First-principles data

Calculations on a ferroelectric Pca2_1 Hf0.5Zr0.5O2(001) film sandwiched between W(110) electrodes under short-circuit conditions (8 cation planes thick, ordered alloy, at +2% biaxial strain, bcc W strained to fit the film, abrupt single-domain model, polarization counted from cubic fluorite, at the interface that the polarization points away from) with r2SCAN+rVV10 (remark: not checked against measurements) yield a Zr(film)–W(electrode) contacts per unit interface area of 13.3 per nm², a minimum distance between Zr in the film and W in the electrode of 2.93 Å and a mean contact distance between the film's zirconium and the electrode's tungsten atoms of 3.41 Å.